Simulation summary

crystal, symmetry, theory, energy of formation [eV per atom]
Cu3NbO4, I-42m, PBEsol, -1.21
tetragonal Cd4Sb2Se, I4/mmm, PET-OMAD-S (machine-learned potential), 0.16
beta-AuTi3, -, PBEsol, -0.42
tetragonal Ag3Ga2ScSe6, I-4, HSE06, -0.77